sapphire (aluminium oxide), Cl–C defect pair (Cl_O–C_O), charge 0, spin 1/2, about C1 symmetry, nucleus: Al with 5 O at 1.78 to 2.03 Å and 1 Cl at 2.28 Å, 4.86 Å from the atom with the most spin
functional: hybrid DFT (HSE06)
remark: the isotropic part lacks core polarization
²⁷Al isotropic hyperfine coupling constant: 20.3 MHz
axial part b of the aluminum-27 hyperfine interaction (A∥ = A_iso + 2b): 2.12 MHz

wurtzite aluminium nitride, Zr–Mg defect pair (Zr_Al–Mg_Al), charge +1, spin 1/2, about Cs symmetry, nucleus: Al with 4 N at 1.89 to 1.90 Å, 2.85 Å from the atom with the most spin
functional: r2SCAN on HSE06 geometries
remark: rough, as it's sensitive to the k-mesh; the isotropic part lacks core polarization
²⁷Al isotropic hyperfine coupling constant: 6.64 MHz
axial part b of the aluminum-27 hyperfine interaction (A∥ = A_iso + 2b): 0.40 MHz